rev-vdW-DF2 gives ring cleavage of surface-bound cyclo[CH(O)CHCHCHCH] to give the open-chain species CHCHCHCH(CH)O* on Mo(111) a C–C distance at the transition state (breaking bond) of 2.15 Å, a magnitude of the TS imaginary frequency with the slab atoms held fixed of 351 cm⁻¹, a Bader charge on the adsorbate in the transition state (net) of -1.91 e and an E$_{ZPE}$(TS) − E$_{ZPE}$(IS) of -0.10 eV. rev-vdW-DF2 gives C$_2$H$_2$(a) → 2 CH(a) over Ru(0001) a C–C distance at the transition state (breaking bond) of 2.09 Å, a magnitude of the TS imaginary frequency with the slab atoms held fixed of 249 cm⁻¹, a Bader charge on the adsorbate in the transition state (net) of -0.79 e and an E$_{ZPE}$(TS) − E$_{ZPE}$(IS) of -0.05 eV. rev-vdW-DF2 gives NCCN(a) → 2 CN(a) over Rh(211) a C–C distance at the transition state (breaking bond) of 1.82 Å, a magnitude of the TS imaginary frequency with the slab atoms held fixed of 481 cm⁻¹, a Bader charge on the adsorbate in the transition state (net) of -1.27 e and an E$_{ZPE}$(TS) − E$_{ZPE}$(IS) of -0.05 eV. rev-vdW-DF2 gives CCHCHCHCHC(a) → 2 CHCHC(a) over Ir(111) a C–C distance at the transition state (breaking bond) of 2.11 Å, a magnitude of the TS imaginary frequency with the slab atoms held fixed of 479 cm⁻¹, a Bader charge on the adsorbate in the transition state (net) of -0.83 e and an E$_{ZPE}$(TS) − E$_{ZPE}$(IS) of -0.09 eV. rev-vdW-DF2 gives the surface reaction CHCHCHCHCHC_ads → CHCHCH_ads + CHCHC_ads at the N/Ti-terminated (100) surface of TiN (remark: the saddle has no imaginary mode on a rigid slab) a C–C distance at the transition state (breaking bond) of 2.54 Å, a Bader charge on the adsorbate in the transition state (net) of -0.94 e and an E$_{ZPE}$(TS) − E$_{ZPE}$(IS) of -0.07 eV. rev-vdW-DF2 gives CCC* dissociation into C2* and C* on the Co/Si-terminated CoSi(100) surface a C–C distance at the transition state (breaking bond) of 2.12 Å, a magnitude of the TS imaginary frequency with the slab atoms held fixed of 398 cm⁻¹, a Bader charge on the adsorbate in the transition state (net) of -2.99 e and an E$_{ZPE}$(TS) − E$_{ZPE}$(IS) of -0.06 eV. rev-vdW-DF2 predicts that the reaction C2H6* → 2 CH3* on Si-terminated C49-TiSi2(021) (axes a < c < b) has a C–C distance at the transition state (breaking bond) of 2.19 Å, a magnitude of the TS imaginary frequency with the slab atoms held fixed of 772 cm⁻¹, a Bader charge on the adsorbate in the transition state (net) of -0.23 e and an E$_{ZPE}$(TS) − E$_{ZPE}$(IS) of -0.14 eV. rev-vdW-DF2 gives the surface reaction CHCHCCC_ads → CHCHC_ads + C2_ads at the Ni/Si-terminated (111) surface of NiSi (remark: the surface itself rearranges) a C–C distance at the transition state (breaking bond) of 2.27 Å, a magnitude of the TS imaginary frequency with the slab atoms held fixed of 235 cm⁻¹, a Bader charge on the adsorbate in the transition state (net) of -3.30 e and an E$_{ZPE}$(TS) − E$_{ZPE}$(IS) of -0.08 eV. rev-vdW-DF2 gives the reaction C2* → 2 C* on Mo/N-terminated β-Mo2N(001) (remark: the saddle has no imaginary mode on a rigid slab; a lower path, on which other bonds change too, may exist) a C–C distance at the transition state (breaking bond) of 1.93 Å, a Bader charge on the adsorbate in the transition state (net) of -1.25 e and an E$_{ZPE}$(TS) − E$_{ZPE}$(IS) of -0.06 eV.